First-principles data

MnPd5Sn (P4/mmm) | r2SCAN | Bader partial charge averaged over Mn sites 0.97 e | Bader partial charge averaged over Pd sites -0.36 e | Bader partial charge averaged over Sn sites 0.81 e
Rb2CaCl3F (Immm) | r2SCAN+rVV10 | Bader partial charge averaged over Rb sites 0.87 e | Bader partial charge averaged over Ca sites 1.61 e | Bader partial charge averaged over Cl sites -0.83 e | Bader partial charge averaged over F sites -0.85 e
Na2Y(CO3)2(OH) (C2/c) | r2SCAN+rVV10 | Bader partial charge averaged over Na sites 0.90 e | Bader partial charge averaged over Y sites 2.29 e | Bader partial charge averaged over H sites 0.60 e | Bader partial charge averaged over C sites 2.34 e | Bader partial charge averaged over O sites -1.34 e
SrBi2SnO6 (R3) | r2SCAN | Bader partial charge averaged over Sr sites 1.61 e | Bader partial charge averaged over Bi sites 1.89 e | Bader partial charge averaged over Sn sites 2.50 e | Bader partial charge averaged over O sites -1.31 e